| Formula | Case | Functional | Remark | Lattice contribution to thermal conductivity at 300 K including boundary scattering with L$_{b}$ = 20 nm [W/(m·K)] | Lattice contribution to thermal conductivity at 300 K including boundary scattering with L$_{b}$ = 100 nm [W/(m·K)] | Lattice contribution to thermal conductivity at 300 K including boundary scattering with L$_{b}$ = 1000 nm [W/(m·K)] |
|---|---|---|---|---|---|---|
| 4H-SiC | germanium-on-carbon substitution, hexagonal C position in the 4H lattice, charge q = +2, 2 unpaired e⁻, free-carrier scattering omitted, defects at 1E20/cm3, directional avg. | PBEsol (partly with r2SCAN force constants) + T-matrix and Boltzmann transport | the same calculation in r2SCAN missed its lab check on dopants that give free carriers; the defect's scattering is probably a little low; leaves out scattering by the defect's spin or reorientation; rough, as its electronic state depends on the k-points; the force constants are rough; sensitive to a small gap between the defect's levels | 20.7 | 36.8 | 50.5 |